Calculated properties

| crystal | space group | system | functional | remark | density of states within about 0.4 eV of the Fermi energy [states/eV per atom] |
|---|---|---|---|---|---|
| SnCd6S3Se4 | No. 160 | - | PBEsol | doubtful | 0.119 |
| Cr5Al2CN2 | No. 166 | nonmagnetic calculation | GAM | - | 1.109 |